Computed values

| crystal | symmetry | case | theory | result |
|---|---|---|---|---|
| elpasolite YNaRb<sub>2</sub>F<sub>6</sub> | #225 | (111) slab, terminated by half a layer of Na over RbF<sub>3</sub> | DFT (r2SCAN) | filled surface states above valence top 0.22 eV; tensile surface stress averaged over directions -0.4 N/m |
| Nb<sub>2</sub>Al<sub>0.5</sub>Ga<sub>0.5</sub>C | #194 | random substitutional alloy | DFT (r2SCAN) | formation energy -0.60 eV/atom |
| Bi10Se3 | R-3m | (01-12) surface, ending in Se over Bi, Bi, Bi and Bi | r²SCAN+rVV10 | surface energy 0.60 J/m2 |
| NbTi<sub>2</sub>P | #63 | (001) slab, terminated by NbP over Ti and, on the other side, terminated by Ti over Ti | DFT (r2SCAN) | mean surface energy 2.55 J/m²; mean tensile surface stress averaged over directions 2.0 N/m |
| AlGa<sub>3</sub>P<sub>4</sub> | #215 | Al hopping between interstitial positions, ion charge: 3, path: the easiest | HSE06 on a learned potential's paths | migration barrier 1.26 eV |
| Y<sub>2</sub>TeSe<sub>2</sub> | #71 | interstitial Se (Se<sub>i</sub>) | hybrid DFT (HSE06) | transition level above valence band (+3/0) 0.14 eV; transition level below conduction band (+3/0) 2.00 eV; transition level above valence band (0/-1) 1.94 eV; transition level below conduction band (0/-1) 0.20 eV; transition level above valence band (-1/-2) 2.09 eV; transition level below conduction band (-1/-2) 0.05 eV |
| BaMg2Ge2 | I4/mmm | (101) surface, ending in half a plane of Ba over Mg | DFT (r2SCAN) | work function 2.04 eV |
| SnCa<sub>2</sub>Se<sub>3</sub> | #71 | (103) slab, terminated by SnCa2Se3 over SnCa2Se3 | r²SCAN+rVV10 | tensile surface stress averaged over directions 0.6 N/m |
| perovskite RuYO<sub>3</sub> | - | (001) slab, terminated by 2 O over O, from the bulk band edges | hybrid DFT (HSE06) | electron affinity 3.37 eV |
| MoSb<sub>2</sub>O<sub>6</sub> | #2 | (1-10) slab, terminated by O over MoSb<sub>2</sub>, O and 2 O | DFT (r2SCAN) | tensile surface stress averaged over directions -0.4 N/m |
| CdZnGe2P4 | I-4 | Tm on Cd's site | r²SCAN with HSE06 band edges | emission width at 300 K (hole capture at charge 0) 0.20 eV |
| KSb | P21/c | Se on Sb's site, site 4e at 0.32 0.6 0.29 | r²SCAN+rVV10 with HSE06 band edges | transition level above valence band (+1/0) 0.54 eV; transition level below conduction band (+1/0) 0.69 eV; transition level above valence band (0/-1) 0.79 eV; transition level below conduction band (0/-1) 0.44 eV |